DFT results

| compound | space group | system | theory | vacuum work function [eV] |
|---|---|---|---|---|
| Mn2TaAl | Fm-3m | (111) surface, ending in half a plane of Mn over Al | r²SCAN | 3.71 |
| ScFe6Ga6(011) slab | Immm, #71 | terminated by a half-occupied layer of Fe, with Ga beneath | r²SCAN | 4.22 |
| Sc4In2O(103) slab | I4/mmm, #139 | ScO-terminated, with In beneath | r²SCAN | 3.26 |
| Pt5Ga3(110) slab | Cmmm, #65 | Pt-terminated, with PtGa beneath | r²SCAN | 5.18 |
| Mn8N(001) slab | I4/mmm, #139 | Mn-terminated, with 2 Mn beneath | r²SCAN | 3.67 |
| FeGa3 | P42/mnm | (111) surface, ending in 2 Ga over Fe | r²SCAN | 4.50 |
| MnPd5 | P-62m | (10-11) surface, ending in half a plane of Mn over Pd | r²SCAN | 4.54 |
| Zr4N3(101) slab | I4/mmm, #139 | ZrN-terminated, with ZrN and ZrN beneath | r²SCAN | 2.83 |
| YSi3 | I4/mmm | (110) surface, ending in Si over Si and Y | r²SCAN | 4.83 |
| WRu3(0001) slab | P-6m2, #187 | Ru-terminated, with Ru and W beneath | r²SCAN | 4.77 |
| C15 SrRh2(110) slab | - | terminated by a half-occupied layer of Rh, with SrRh beneath | r²SCAN | 3.36 |
| MoCo2B4(112) slab | Immm, #71 | B-terminated, with CoB beneath | r²SCAN | 5.00 |
| ZrIr3B4(0001) slab | P6_3/m, #176 | B-terminated, with ZrIr3B3 beneath | r²SCAN | 4.80 |
| ScCoGe(100) slab | Pnma, #62 | Sc-terminated, with Co beneath | r²SCAN | 2.75 |
| LaAsO(001) slab | P2_1/m, #11 | La-terminated, with O beneath | r²SCAN | 3.26 |
| BaCaAu2In2(10-10) slab | P-3m1, #164 | terminated by a half-occupied layer of BaCa, with AuIn beneath | r²SCAN | 2.78 |